Calculated properties

optPBE-vdW predicts that As substituting for P in SrRuP2O8 in C2/m (1 in 6) has a total magnetic moment per cell of 5.998 Bohr magnetons and a maximum atom-resolved spin moment of 1.404 Bohr magnetons.
HSE predicts that the AgNa2O4P (100) surface in #121 (12.1 Å thick) has a computed direct band gap of 2.197 eV.
HSE predicts that the point defect Sb_Nb (7-fold site) in Nb5Te4 in #87 (on 1 of 15 sublattice sites) has an electronic DOS in a window of about ±0.4 eV centered on the Fermi energy of 0.357 states/eV per atom.
HSE predicts that AlLaZn in #62 has a computed electronic band gap of 0.0 eV.
rev-vdW-DF2 gives the point defect Al_Zn in RuYZn2 in #139 (on 1 of 16 sublattice sites) an electronic DOS in a window of about ±0.4 eV centered on the Fermi energy of 0.393 states/eV per atom.
MN12-SX gives Pb substituting for Nb in 1T-NbSe2 in P-3m1 (11.1% Pb) (remark: doubtful: a reported test of magnetic order or of stability may not show what is said of it) an electronic DOS in a window of about ±0.4 eV centered on the Fermi energy of 0.226 states/eV per atom.
HSE gives Cd4O2Rb4SSe3 in #1 a ρ of 4.742 g/cm^3, a mean nearest-neighbor separation of 2.518 Å, a unit-cell edge length a of 6.959 Å, a length of lattice vector b of 7.511 Å, a cell parameter along the c axis of 8.561 Å and an average distance between Se and its 3 nearest neighbours of 2.719 Å.
r²SCAN gives the Ag2AlMn2S6 (010) surface in #12 (10.1 Å thick) a conduction band minimum below the vacuum level of 5.3 eV.
r²SCAN+D3(BJ) gives the FO4Rb3 (100) surface in #139 (8.1 Å thick) a work function of 3.7 eV.
DFT-LDA gives the Mo4Ta4W3 (110) surface in #12 (8.9 Å thick) a work function of 4.4 eV.
PET-OMat-S (machine-learned potential) predicts that the Fe5Ni2PdPt2 (110) surface in #123 (7.4 Å thick) has a surface energy of 2.1 J/m².
HSE gives the point defect P_Se (6-fold site) in CaMnSe3Sr in #63 (on 1 of 18 sublattice sites) (remark: not the ground state) a computed largest energy gap near the Fermi level of 1.646 eV, a total magnetic moment per cell of 29 Bohr magnetons and a maximum atom-resolved spin moment of 4.398 Bohr magnetons.
DFT-LDA predicts that the point defect Co_Ni (site 1 of 2) in Al2Ni3 in #43 (on 1 of 18 sublattice sites) has an electronic DOS in a window of about ±0.4 eV centered on the Fermi energy of 0.674 states/eV per atom.
HSE06+D3(BJ) predicts that GaInO3 in #36 has a computed electronic band gap of 3.2 eV. Measurements on GaInO3 (β-Ga2O3 type, C2/m) find a band gap of 3.3 eV (approximate).
r²SCAN+rVV10 predicts that the FeO3Sr2 (001) surface in #71 (12.4 Å thick) has a net magnetic moment μ of 0.6 μ_B/atom.
PBEsol+U gives Fe2K2O5Rb4 in #8 a computed largest energy gap near the Fermi level of 1.529 eV and a computed highest occupied to lowest unoccupied eigenvalue gap of 1.529 eV.